Computed values

Y2BiScS6 [Ibca], (111) surface
functional: r²SCAN
ionization potential: 5.93 eV

Ba2CaIn2O6 [I4/mmm], (001) surface
functional: r²SCAN
ionization potential: 3.94 eV

SnGe2O6 [P42/mnm], (101) surface
functional: r2SCAN+rVV10
ionization potential: 8.22 eV

BiAsO3 [Pna21], (010) surface
functional: r²SCAN
ionization potential: 6.18 eV